DFT results

Cu3Cd (No. 221), at the lattice parameters of Au3Cd
functional: HSE06
calculated energy band gap: 0.00 eV

Sr2Hf2ZrO8 (No. 12)
functional: PBEsol
calculated energy band gap: 4.01 eV

Cu2In2STe3 (C2)
functional: HSE06
calculated energy band gap: 1.02 eV

SrCaNI (No. 187)
functional: r2SCAN
calculated energy band gap: 2.52 eV

ZnAlAsSe (R3m), -1% biaxial strain in the (0001) plane
functional: r2SCAN
calculated energy band gap: 2.02 eV

InAl7N5AsP2 (No. 6), +2% strain applied along the [010] axis
functional: sX-LDA
calculated energy band gap: 0.19 eV

Rb3TeF (No. 221)
functional: PBEsol
calculated energy band gap: 2.16 eV

TiGeSi2O8 (No. 71), (001) plane strained biaxially by -1.6%
functional: HSE06
calculated energy band gap: 3.55 eV

CrNb2CN2 (No. 71)
functional: HSE06
calculated energy band gap: 0.00 eV

RaSnF6 (No. 148)
functional: rev-vdW-DF2
calculated energy band gap: 5.35 eV

SnCd3SeTe3 (No. 160)
functional: HSE06
calculated energy band gap: 0.00 eV

NaTaO3 (No. 161)
functional: HSEsol
calculated energy band gap: 4.25 eV
observed: NaTaO3 (perovskite): band gap = 4.0 eV (approximate value)